* freestanding (011)-oriented monoclinic HfO2 (P21/c) thin film with a thickness of 8 cation layers, with 3 × (O added as a peroxide) on each face per 37 Å² cell: r²SCAN on r²SCAN+rVV10 geometries (remark: not checked against measurements) absolute vacuum-level difference between the two surfaces 0.01 eV
* amorphous SiO2 with 4.1 F per nm², etch step (*O)3SiF + CF2(g) → (*O)2SiF-CF2-*O (CF2 inserting into the Si-O back bond), at a site with one Si that starts bonded to F at 1.56, O at 1.61, O at 1.62 and O at 1.64 Å, whose 1.62 Å bond breaks, 1.45 nm² cell: transition-state theory on HSE06-D3(BJ)//r²SCAN+rVV10 (remark: r2SCAN+rVV10 missed its lab check on barriers; one patch of a glass that a learned potential made; one site of one small amorphous model; the surface is metastable, as it has a lower form) log₁₀[r(1 Torr, 25 °C)/s⁻¹] for reaction from the gas phase (r per free site) -7.7, log₁₀[r(1 Torr, 250 °C)/s⁻¹] for reaction from the gas phase (r per free site) -4.1, log₁₀[r(1 Torr, 600 °C)/s⁻¹] for reaction from the gas phase (r per free site) -1.9, log base 10 of the per-second reaction rate constant of the adsorbed species at 25 °C -0.9, log base 10 of the per-second reaction rate constant of the adsorbed species at 250 °C 4.2
* monoclinic ZrO2 [P21/c], Ge on Zr's site next to Mg on Zr's site, charge -2: DFT-r2SCAN (remark: such values missed their lab check) defect-induced change in the 1s binding energy of one oxygen atom 0.8 Å from the center of the defect (initial-state model, relative to the perfect crystal) -0.58 eV, defect-induced change in the 1s binding energy of one oxygen atom 2.2 Å from the center of the defect (initial-state model, relative to the perfect crystal) -0.10 eV, O 1s binding energy shift from the defect-free crystal in the initial-state approximation, for one atom 2.4 Å from the defect centre (lower value of 2 site types at this distance) -0.70 eV, initial-state O 1s core-level shift (CLS, binding-energy scale) from pristine bulk for one atom in the shell 2.4 Å from the defect center, higher in value of the shell's 2 site classes -0.08 eV, initial-state O 1s core-level binding-energy shift relative to the perfect crystal, averaged over 2 atoms 3.0 Å from the defect center (3rd highest value among 3 site types at that distance) -0.78 eV, initial-state O 1s core-level binding energy shift relative to the pristine crystal for an atom 3.0 Å from the defect center (2nd highest value among 3 inequivalent site types at that distance) -0.56 eV